Cu₅Pt₄Ni₂ (No. 10) / r2SCAN meta-GGA / N(EF): 0.63 per eV per atom